DFT results

compound & system & method & remark & co-adsorption energy of both molecules before reaction (negative if bound) [eV] \\
\hline
α-quartz SiO2(0001) with 9.7 Q2 silanols (OH groups) per nm² & etch step (*O)2Si(OH)2 + HF(g) + HF(g) → (*O)2SiF(OH) + HF(g) + H2O(g) (HF replacing OH, with a second HF as the proton's relay), 1.44 nm² cell & RPBE//r2SCAN+rVV10 & not checked against measurements & -0.60 \\